First-principles data

Formula, Space group, System, Method, Remark, CBM effective mass [mₑ]
SnSi₅C₆, "P3m1, trigonal", +2.25% biaxial strain in the (0001) plane, PBE+D3, -, 0.38
Ga₃AlAs₃Sb, "Cm, monoclinic", +0.8% uniaxial strain along [001], r2SCAN meta-GGA, -, 0.07
YLuSe2F2, R-3m, -0.8% biaxial strain in the (0001) plane, DFT (PBEsol), -, 0.50
chalcopyrite magnesium silicon arsenide, "I4̄2d, tetragonal", -, DFT (PBEsol), -, 0.35
Cu₂InAlO₄, "P3̄m1, trigonal", -, PW91, -, 0.52
Al₃AsSb₂, "Cm, monoclinic", -, RPBE, -, 0.11
ordered CdS₀.₃₇₅Se₀.₆₂₅, "C2/m, monoclinic", -, mBJ, doubtful, 0.24
InAl3P2As2, Pm, +1.6% biaxial strain in the (001) plane, MS2, -, 0.34
ordered Al₀.₂₅In₀.₇₅P, "P4̄3m, cubic", -, optB88-vdW, -, 0.10
rock-salt strontium sulphide, "Fm3̄m, cubic", -, WC, -, 0.39
BiSc5Se2Te7, -, sheet, BLYP, -, 0.62
SnSi₂O₆, "C2, monoclinic", -, DFT (PBE), -, 0.60
ordered Sc₀.₇₅In₀.₂₅N, "R3̄m, rhombohedral", +1.2% uniaxial strain along [1-100], DFT (PBEsol), doubtful, 0.42
ordered MoSe₀.₅Te₁.₅, "P6̄m2, hexagonal", P3m1 order with 15% unlike pairs, DFT-LDA, -, 0.66
Sc2Al3BN6, Cm, -, r2SCAN meta-GGA, -, 1.37
SnSi3O8, P3, at 1.5 GPa, DFT (PBEsol), -, 0.72
ordered In₀.₂₅Ga₀.₇₅Se, "P3m1, trigonal", -, PBE+D3(BJ), -, 0.09
Ge₂SnTiO₆, "P4/mmm, tetragonal", -, DFT (PBE), -, 0.28
Hf2ZrSnSe8, I-42m, -, DFT (PBE), -, 0.69
Al₅GaAs₄Sb₂, "P1, triclinic", +2% biaxial strain in the (100) plane, DFT-LDA, -, 0.06
MgAl2HfO6, P-3m1, -, DFT (PBEsol), -, 1.56
LuCuH₂F₂, "R3m, rhombohedral", -, PBE+D3(BJ), doubtful, 0.54
Sn4S5Se3, Cm, -, DFT (PBE), -, 0.40
ordered Ge₁.₅Si₁.₅N₄, "Cc, monoclinic", +1.5% biaxial strain in the (001) plane, r2SCAN meta-GGA, -, 0.35
ScPb₂NbO₆, "Amm2, orthorhombic", -1% biaxial strain in the (001) plane, DFT (PBEsol), doubtful, 0.99
Mo₃S₅Te, -, 2D form, GFN1-xTB (tight binding), -, 0.59
SnO (stannous oxide), "Cmc2₁, orthorhombic", at 1 GPa, SCAN, -, 0.27
alpha-Ga4GeO8, C2/m, +4.5% shear strain between [010] and [001], r2SCAN meta-GGA, -, 0.28
GeSi₂N₄, "Pm, monoclinic", +1% biaxial strain in the (001) plane, GFN1-xTB (tight binding), doubtful, 0.86
Ta₂O₅ (tantala), "Cmmm, orthorhombic", +1.5% uniaxial strain along [010], DFT (PBEsol), doubtful, 0.40
SrPbHf2S6, Amm2, -, DFT (PBEsol), -, 0.40
CsBa₂Br₅, "I4/mcm, tetragonal", -, DFT-LDA, doubtful, 0.77